Relaxed structures from a DFT study of interstitial Co at the perfect screw dislocation in Ge (Fd-3m)

They can include metastable forms and reference structures, such as a clean host or a free molecule. Learned potentials proposed many of the starting structures, and made any amorphous part.

The defect in the dipole's cell (CoGe576, net moment 1 μB), relaxed in r2SCAN:
577
Lattice="21.2816 -19.7002 2.0054 20.7081 19.7002 -2.014 0 0 16.0607" pbc="T T T"
Ge 30.172 10.249 -1.007
Ge 27.839 9.473 -0.782
Ge 13.868 6.902 -0.658
Ge 13.874 9.36 -0.721
Ge 25.524 6.188 -0.571
Ge 16.191 10.204 -0.58
Ge 23.175 10.288 -0.569
Ge 25.487 13.592 -0.609
Ge 18.554 6.139 -0.489
Ge 20.867 6.985 -0.481
Ge 20.857 9.445 -0.523
Ge 16.191 12.664 -0.542
Ge 23.167 12.75 -0.514
Ge 18.504 13.509 -0.467
Ge 18.585 3.681 -0.346
Ge 18.482 15.967 -0.325
Ge 20.785 16.824 -0.307
Ge 20.719 19.279 -0.051
Ge 14.189 -0.477 0.047
Ge 16.446 0.378 -0.036
Ge 40.816 0.406 0.006
Ge 5.836 0.471 0.086
Ge 30.062 0.556 0.345
Ge 25.752 -3.666 0.41
Ge 14.112 -2.94 0.371
Ge 5.713 2.919 0.375
Ge 36.075 3.628 0.403
Ge 33.761 2.764 0.531
Ge 28.077 -2.837 0.576
Ge 8.047 3.667 0.631
Ge 11.826 -6.298 0.746
Ge 11.834 -3.878 0.666
Ge 8.047 6.146 0.736
Ge 30.481 -7.006 0.904
Ge 31.349 6.969 0.875
Ge 31.358 9.43 0.949
Ge 30.471 -9.464 0.97
Ge 10.367 9.403 1.024
Ge 9.472 -6.99 1.082
Ge 10.364 6.94 1.099
Ge 32.79 -6.182 1.24
Ge 28.995 6.278 1.207
Ge 12.701 10.185 1.244
Ge 32.791 -3.705 1.347
Ge 28.983 3.858 1.282
Ge 26.677 10.291 1.277
Ge 26.675 12.759 1.343
Ge 7.063 -2.775 1.44
Ge 12.752 2.796 1.404
Ge 15.052 6.104 1.398
Ge 24.357 7.011 1.446
Ge 17.364 9.4 1.444
Ge 24.35 9.472 1.417
Ge 15.07 3.643 1.549
Ge 22.04 6.17 1.533
Ge 17.371 6.942 1.492
Ge 19.68 10.245 1.485
Ge 19.671 12.703 1.533
Ge 15.018 13.479 1.456
Ge 21.983 13.549 1.519
Ge 4.748 -3.64 1.564
Ge 35.118 -2.94 1.605
Ge 26.706 2.912 1.575
Ge 10.753 -0.569 1.673
Ge 19.757 2.858 1.697
Ge 22.062 3.711 1.67
Ge 21.95 16.006 1.669
Ge 35.021 -0.489 1.907
Ge 26.633 0.445 1.898
Ge 17.536 -0.454 2.034
Ge 24.372 -0.4 1.99
Ge 2.292 0.44 1.991
Ge 12.971 0.367 1.962
Ge 19.835 0.404 1.978
Ge 37.327 0.376 1.999
Ge 6.972 -0.341 2.117
Ge 20.039 -16.839 2.275
Ge 22.345 -15.984 2.298
Ge 22.232 -3.7 2.301
Ge 17.588 -2.911 2.274
Ge 24.537 -2.846 2.343
Ge 22.32 -13.525 2.434
Ge 19.954 -7.001 2.439
Ge 22.268 -6.157 2.449
Ge 15.283 -3.757 2.38
Ge 37.261 2.825 2.357
Ge 4.543 3.74 2.389
Ge 17.657 -12.764 2.477
Ge 24.635 -12.685 2.511
Ge 17.648 -10.303 2.528
Ge 24.634 -10.225 2.545
Ge 19.966 -9.461 2.484
Ge 15.3 -6.214 2.522
Ge 15.337 -13.605 2.569
Ge 26.957 -6.924 2.624
Ge 10.625 -2.894 2.613
Ge 12.985 -9.498 2.734
Ge 26.951 -9.382 2.689
Ge 12.988 -7.048 2.74
Ge 29.312 -3.659 2.708
Ge 32.547 3.646 2.662
Ge 29.297 -6.133 2.826
Ge 9.2 3.004 2.766
Ge 32.544 6.114 2.803
Ge 9.102 0.594 3.049
Ge 30.084 0.604 2.957
Ge 30.175 10.267 3.015
Ge 33.989 -7.062 3.245
Ge 8.3 -6.13 3.161
Ge 30.192 3.016 3.208
Ge 11.553 6.104 3.175
Ge 8.315 -3.656 3.283
Ge 11.554 3.635 3.318
Ge 27.839 7.032 3.272
Ge 13.87 9.389 3.301
Ge 27.842 9.489 3.265
Ge 31.626 -2.901 3.362
Ge 13.876 6.925 3.365
Ge 16.193 10.211 3.437
Ge 23.172 10.281 3.441
Ge 25.484 13.579 3.393
Ge 18.546 6.131 3.523
Ge 25.521 6.203 3.451
Ge 20.861 6.978 3.529
Ge 20.854 9.437 3.488
Ge 16.187 12.669 3.473
Ge 23.166 12.74 3.496
Ge 18.499 13.516 3.55
Ge 36.284 -3.763 3.608
Ge 3.545 -2.836 3.634
Ge 16.262 2.817 3.616
Ge 25.534 3.744 3.572
Ge 38.591 -2.912 3.705
Ge 23.23 2.897 3.699
Ge 18.573 3.671 3.665
Ge 18.469 15.976 3.694
Ge 20.775 16.827 3.714
Ge 27.957 -0.343 3.866
Ge 38.547 -0.454 3.95
Ge 3.377 -0.392 3.989
Ge 20.998 -0.42 4.016
Ge 16.307 0.371 3.987
Ge 23.279 0.443 3.98
Ge 33.978 0.373 4.019
Ge 40.844 0.403 3.998
Ge 20.693 19.281 3.999
Ge 13.988 -0.491 4.098
Ge 5.635 0.459 4.07
Ge 23.52 -16.807 4.278
Ge 18.865 -16.026 4.32
Ge 18.754 -3.732 4.298
Ge 21.055 -2.876 4.269
Ge 31.764 -0.575 4.28
Ge 18.788 -6.19 4.439
Ge 25.738 -3.641 4.417
Ge 14.113 -2.939 4.387
Ge 5.711 2.922 4.393
Ge 36.071 3.646 4.428
Ge 18.835 -13.566 4.462
Ge 25.807 -13.503 4.522
Ge 21.151 -12.72 4.453
Ge 21.141 -10.259 4.494
Ge 23.46 -9.417 4.537
Ge 16.475 -7.03 4.517
Ge 23.452 -6.955 4.483
Ge 28.054 -2.778 4.545
Ge 14.166 -12.786 4.625
Ge 16.479 -9.489 4.552
Ge 25.772 -6.108 4.582
Ge 11.78 -3.688 4.644
Ge 33.753 2.803 4.569
Ge 28.129 -12.689 4.698
Ge 14.164 -10.331 4.692
Ge 28.13 -10.232 4.713
Ge 11.782 -6.167 4.748
Ge 7.991 3.858 4.687
Ge 8.001 6.278 4.766
Ge 30.467 -6.99 4.902
Ge 31.357 6.958 4.88
Ge 30.46 -9.452 4.971
Ge 10.368 9.42 5.029
Ge 31.357 9.423 4.959
Ge 9.467 -6.967 5.109
Ge 10.358 6.961 5.101
Ge 32.822 -6.301 5.233
Ge 29.034 6.177 5.229
Ge 32.822 -3.881 5.318
Ge 29.029 3.708 5.315
Ge 12.697 10.201 5.282
Ge 26.658 10.32 5.294
Ge 7.075 -2.817 5.421
Ge 15.052 6.089 5.414
Ge 24.342 9.478 5.433
Ge 26.658 12.774 5.365
Ge 12.765 2.756 5.454
Ge 22.032 6.175 5.546
Ge 17.371 6.935 5.509
Ge 24.344 7.021 5.46
Ge 17.365 9.397 5.458
Ge 19.684 10.242 5.498
Ge 19.675 12.703 5.544
Ge 15.018 13.481 5.475
Ge 21.992 13.55 5.531
Ge 4.756 -3.661 5.565
Ge 35.104 -2.943 5.613
Ge 26.704 2.932 5.586
Ge 15.08 3.621 5.57
Ge 9.071 0.549 5.691
Ge 19.749 2.86 5.708
Ge 22.053 3.717 5.68
Ge 21.961 16.011 5.678
Ge 35.185 -0.479 5.937
Ge 26.812 0.483 5.879
Ge 17.534 -0.457 5.999
Ge 6.856 -0.389 5.982
Ge 24.496 -0.382 5.994
Ge 19.815 0.405 5.966
Ge 37.442 0.374 6.015
Ge 12.854 0.323 6.129
Ge 2.286 0.436 6.063
Ge 20.047 -16.844 6.287
Ge 22.352 -15.993 6.31
Ge 22.225 -3.689 6.311
Ge 17.588 -2.91 6.284
Ge 24.526 -2.83 6.348
Ge 22.327 -13.534 6.448
Ge 15.283 -3.76 6.402
Ge 37.276 2.819 6.363
Ge 4.539 3.74 6.403
Ge 17.659 -12.754 6.495
Ge 24.642 -12.691 6.527
Ge 17.651 -10.295 6.545
Ge 19.969 -9.453 6.502
Ge 19.959 -6.994 6.458
Ge 15.302 -6.218 6.53
Ge 22.274 -6.148 6.465
Ge 15.341 -13.593 6.596
Ge 24.633 -10.232 6.56
Ge 26.949 -6.952 6.629
Ge 9.201 2.873 6.632
Ge 12.98 -9.494 6.718
Ge 26.959 -9.418 6.696
Ge 12.98 -7.034 6.705
Ge 29.254 -3.661 6.682
Ge 32.515 3.648 6.699
Ge 29.272 -6.134 6.829
Ge 10.627 -3.022 6.778
Ge 32.528 6.12 6.825
Ge 31.729 -0.619 6.893
Ge 30.174 10.254 7.026
Ge 10.725 -0.613 7.063
Ge 8.279 -6.126 7.188
Ge 31.602 -3.022 7.233
Ge 11.531 6.106 7.18
Ge 27.831 7.042 7.242
Ge 33.984 -7.045 7.297
Ge 8.277 -3.657 7.332
Ge 30.192 2.915 7.321
Ge 11.513 3.633 7.299
Ge 13.874 9.362 7.31
Ge 27.837 9.49 7.253
Ge 13.868 6.903 7.374
Ge 16.191 10.206 7.45
Ge 25.488 13.591 7.424
Ge 18.555 6.139 7.542
Ge 25.516 6.213 7.455
Ge 20.868 6.985 7.55
Ge 20.858 9.444 7.508
Ge 23.176 10.288 7.461
Ge 16.189 12.666 7.486
Ge 23.168 12.749 7.517
Ge 36.271 -3.762 7.616
Ge 3.567 -2.841 7.639
Ge 16.281 2.825 7.644
Ge 25.522 3.762 7.58
Ge 18.503 13.509 7.562
Ge 38.576 -2.91 7.73
Ge 23.222 2.9 7.704
Ge 18.586 3.681 7.686
Ge 18.476 15.967 7.7
Ge 20.782 16.823 7.721
Ge 33.838 0.317 7.881
Ge 23.274 0.443 7.949
Ge 38.516 -0.457 8.019
Ge 3.52 -0.392 8.011
Ge 20.977 -0.418 8.007
Ge 27.845 -0.373 8.003
Ge 16.448 0.379 7.997
Ge 40.802 0.403 8.043
Ge 20.714 19.278 7.98
Ge 14.19 -0.476 8.08
Ge 5.838 0.471 8.118
Ge 30.072 0.588 8.187
Ge 23.513 -16.806 8.306
Ge 18.871 -16.022 8.331
Ge 18.759 -3.724 8.316
Ge 21.066 -2.872 8.292
Ge 25.697 -3.661 8.408
Ge 14.115 -2.939 8.404
Ge 5.714 2.92 8.406
Ge 36.065 3.621 8.429
Ge 18.84 -13.564 8.474
Ge 25.809 -13.502 8.547
Ge 21.153 -12.72 8.463
Ge 21.143 -10.262 8.508
Ge 16.469 -7.028 8.535
Ge 23.449 -6.96 8.499
Ge 18.785 -6.184 8.455
Ge 27.991 -2.809 8.547
Ge 14.152 -12.77 8.643
Ge 16.476 -9.487 8.569
Ge 23.459 -9.419 8.551
Ge 25.768 -6.122 8.591
Ge 33.748 2.754 8.552
Ge 14.149 -10.303 8.705
Ge 11.836 -3.876 8.698
Ge 8.047 3.67 8.661
Ge 28.122 -12.666 8.765
Ge 28.126 -10.213 8.758
Ge 11.828 -6.295 8.777
Ge 8.047 6.149 8.765
Ge 30.472 -6.985 8.895
Ge 31.354 6.971 8.906
Ge 30.466 -9.451 8.984
Ge 10.365 9.415 9.044
Ge 31.361 9.432 8.98
Ge 9.474 -6.986 9.114
Ge 10.363 6.948 9.124
Ge 28.998 6.287 9.232
Ge 32.786 -6.192 9.252
Ge 28.984 3.868 9.291
Ge 12.699 10.194 9.272
Ge 26.677 10.292 9.315
Ge 32.755 -3.722 9.353
Ge 12.753 2.797 9.436
Ge 15.052 6.106 9.43
Ge 26.675 12.76 9.378
Ge 7.064 -2.775 9.47
Ge 17.372 6.943 9.523
Ge 24.356 7.017 9.482
Ge 17.364 9.402 9.474
Ge 24.35 9.475 9.451
Ge 19.68 10.245 9.515
Ge 15.016 13.483 9.483
Ge 21.983 13.547 9.55
Ge 4.75 -3.641 9.595
Ge 35.09 -2.954 9.631
Ge 26.695 2.965 9.584
Ge 15.071 3.644 9.58
Ge 22.041 6.172 9.565
Ge 19.67 12.703 9.563
Ge 10.754 -0.568 9.705
Ge 19.76 2.859 9.729
Ge 22.065 3.712 9.702
Ge 21.949 16.005 9.697
Ge 34.947 -0.506 9.924
Ge 26.633 0.519 9.899
Ge 24.385 -0.378 10.013
Ge 2.289 0.44 10.021
Ge 12.971 0.369 9.994
Ge 19.84 0.405 10.011
Ge 37.274 0.368 10.031
Ge 17.54 -0.453 10.066
Ge 6.974 -0.341 10.148
Ge 20.036 -16.841 10.308
Ge 22.343 -15.984 10.33
Ge 22.246 -3.689 10.34
Ge 17.594 -2.91 10.308
Ge 15.287 -3.756 10.413
Ge 24.555 -2.824 10.375
Ge 37.245 2.82 10.388
Ge 4.544 3.742 10.419
Ge 22.32 -13.525 10.465
Ge 17.655 -12.766 10.507
Ge 24.636 -12.683 10.542
Ge 19.968 -9.458 10.515
Ge 19.96 -6.997 10.471
Ge 22.277 -6.15 10.482
Ge 15.334 -13.609 10.598
Ge 17.649 -10.303 10.559
Ge 24.635 -10.221 10.576
Ge 15.302 -6.212 10.553
Ge 29.191 -3.688 10.649
Ge 10.625 -2.893 10.645
Ge 26.953 -9.375 10.718
Ge 26.96 -6.912 10.651
Ge 32.54 3.634 10.69
Ge 12.987 -9.496 10.765
Ge 12.989 -7.046 10.771
Ge 29.314 -6.144 10.844
Ge 30.214 0.617 10.765
Ge 9.2 3.006 10.795
Ge 32.545 6.105 10.834
Ge 30.176 10.264 11.046
Ge 9.103 0.596 11.079
Ge 8.3 -6.13 11.194
Ge 30.177 2.997 11.216
Ge 11.551 6.111 11.203
Ge 33.984 -7.051 11.273
Ge 8.315 -3.655 11.314
Ge 11.553 3.64 11.346
Ge 27.847 7.016 11.309
Ge 13.867 9.396 11.332
Ge 27.846 9.478 11.3
Ge 31.686 -2.916 11.405
Ge 13.874 6.931 11.395
Ge 25.483 13.579 11.426
Co 29.815 -1.556 11.532
Ge 25.522 6.206 11.487
Ge 20.854 9.437 11.52
Ge 16.192 10.214 11.466
Ge 23.172 10.279 11.475
Ge 16.184 12.673 11.503
Ge 23.165 12.739 11.528
Ge 36.281 -3.758 11.632
Ge 16.263 2.817 11.647
Ge 25.539 3.749 11.609
Ge 18.546 6.131 11.554
Ge 20.862 6.978 11.561
Ge 18.498 13.517 11.579
Ge 38.588 -2.911 11.731
Ge 3.544 -2.837 11.663
Ge 23.235 2.898 11.731
Ge 18.575 3.671 11.697
Ge 18.471 15.977 11.72
Ge 20.776 16.827 11.741
Ge 27.926 -0.275 11.85
Ge 38.526 -0.453 11.974
Ge 3.378 -0.392 12.017
Ge 21.007 -0.419 12.048
Ge 16.308 0.371 12.018
Ge 23.291 0.443 12.014
Ge 40.829 0.402 12.024
Ge 20.693 19.281 12.021
Ge 13.989 -0.491 12.129
Ge 33.918 0.334 12.071
Ge 5.636 0.459 12.098
Ge 23.52 -16.807 12.308
Ge 18.764 -3.731 12.332
Ge 21.069 -2.874 12.31
Ge 18.854 -16.031 12.35
Ge 14.112 -2.939 12.418
Ge 5.712 2.923 12.422
Ge 18.831 -13.569 12.493
Ge 21.149 -12.72 12.483
Ge 21.144 -10.257 12.525
Ge 16.476 -7.031 12.548
Ge 23.467 -6.945 12.515
Ge 18.791 -6.189 12.471
Ge 25.772 -3.613 12.457
Ge 31.68 -0.501 12.52
Ge 36.053 3.637 12.458
Ge 25.809 -13.501 12.552
Ge 16.479 -9.49 12.582
Ge 23.465 -9.412 12.568
Ge 25.792 -6.091 12.616
Ge 33.734 2.78 12.604
Ge 14.165 -12.79 12.655
Ge 28.131 -12.685 12.727
Ge 14.164 -10.334 12.722
Ge 28.133 -10.225 12.742
Ge 11.779 -3.689 12.674
Ge 28.127 -2.858 12.687
Ge 7.991 3.859 12.717
Ge 11.782 -6.168 12.779
Ge 8.002 6.28 12.795
Ge 30.482 -6.979 12.94
Ge 31.357 6.943 12.911
Ge 30.465 -9.444 12.995
Ge 31.355 9.411 12.99
Ge 9.467 -6.969 13.141
Ge 10.358 6.967 13.131
Ge 10.367 9.428 13.061
Ge 32.833 -6.277 13.267
Ge 29.044 6.13 13.26
Ge 12.697 10.21 13.315
Ge 26.659 10.314 13.326
Ge 32.862 -3.849 13.374
Ge 29.037 3.641 13.37
Ge 15.05 6.09 13.442
Ge 26.658 12.77 13.396
Ge 7.073 -2.816 13.451
Ge 12.763 2.758 13.482
Ge 17.37 6.936 13.538
Ge 24.347 7.014 13.5
Ge 17.364 9.399 13.488
Ge 24.344 9.473 13.468
Ge 19.682 10.243 13.528
Ge 15.021 13.484 13.51
Ge 4.755 -3.661 13.596
Ge 26.703 2.898 13.617
Ge 15.079 3.622 13.599
Ge 22.033 6.174 13.579
Ge 19.674 12.704 13.574
Ge 21.99 13.551 13.562
Ge 35.138 -2.936 13.657
Ge 9.071 0.55 13.72
Ge 19.752 2.859 13.74
Ge 22.057 3.715 13.714
Ge 21.96 16.011 13.708
Ge 26.827 0.439 13.925
Ge 17.536 -0.457 14.029
Ge 35.178 -0.474 13.978
Ge 6.855 -0.388 14.011
Ge 24.501 -0.392 14.036
Ge 19.819 0.404 13.996
Ge 37.438 0.378 14.047
Ge 2.286 0.437 14.087
Ge 12.852 0.323 14.158
Ge 20.042 -16.844 14.316
Ge 22.349 -15.995 14.339
Ge 17.586 -2.912 14.313
Ge 15.281 -3.763 14.431
Ge 22.247 -3.689 14.351
Ge 24.56 -2.836 14.404
Ge 37.272 2.822 14.392
Ge 4.539 3.739 14.432
Ge 22.326 -13.535 14.477
Ge 17.655 -12.759 14.526
Ge 19.969 -9.455 14.533
Ge 19.962 -6.995 14.488
Ge 22.279 -6.148 14.496
Ge 15.335 -13.601 14.626
Ge 24.641 -12.693 14.557
Ge 17.65 -10.298 14.575
Ge 24.633 -10.235 14.591
Ge 15.3 -6.221 14.559
Ge 12.978 -9.501 14.749
Ge 26.959 -9.423 14.728
Ge 12.978 -7.04 14.735
Ge 26.956 -6.958 14.666
Ge 9.201 2.873 14.662
Ge 32.506 3.627 14.74
Ge 29.301 -3.744 14.778
Ge 10.625 -3.022 14.807
Ge 29.293 -6.19 14.9
Ge 32.523 6.104 14.86
Ge 10.724 -0.613 15.093
Ge 31.745 -0.598 15.102
Ge 8.278 -6.127 15.218
Ge 11.53 6.107 15.21
Ge 33.983 -7.033 15.337
Ge 31.63 -3.024 15.293
Ge 11.512 3.633 15.328
Ge 27.837 7.019 15.268
Ge 8.274 -3.657 15.362
Ge 30.196 2.862 15.406
Ge 25.536 3.728 15.625
Ge 36.295 -3.761 15.656
Ge 3.565 -2.839 15.669
Ge 16.28 2.824 15.672
Ge 23.225 2.893 15.739
Ge 38.593 -2.909 15.762
Ge 38.536 -0.455 16.039
Ge 3.518 -0.391 16.039
Ge 20.976 -0.422 16.038
Ge 33.88 0.326 15.961
Ge 23.274 0.437 15.986
Ge 27.867 -0.413 16.055
Ge 23.513 -16.806 16.333
Ge 18.754 -3.727 16.343
Ge 21.06 -2.876 16.318
Ge 18.869 -16.021 16.36
Ge 18.839 -13.564 16.504
Ge 21.153 -12.72 16.493
Ge 21.144 -10.262 16.538
Ge 23.453 -6.961 16.53
Ge 18.782 -6.187 16.483
Ge 25.809 -13.503 16.577
Ge 16.473 -9.492 16.599
Ge 23.461 -9.42 16.581
Ge 16.466 -7.032 16.564
Ge 25.773 -6.127 16.627
Ge 14.146 -12.779 16.675
Ge 14.145 -10.31 16.736
Ge 28.123 -12.669 16.796
Ge 28.128 -10.217 16.791
